DFT results

PBEsol run on Cu2 Ru1 W1 (I4/mmm) finished: DOS within ~0.2 eV of EF = 0.563 states/eV per atom, mean Fermi velocity ⟨vF⟩ = 4.928 10⁵ m/s, VRH shear modulus G = 76.04 GPa, aggregate Young's modulus Y (VRH) = 207.2 GPa, elastic tensor component C11 = 339.4 GPa, elastic tensor component C12 = 272.3 GPa
HSE06 run on Ti3NbZn2 (P4/mmm) finished: lowest optical phonon frequency at Γ (imaginary shown as negative) = 110.8 cm⁻¹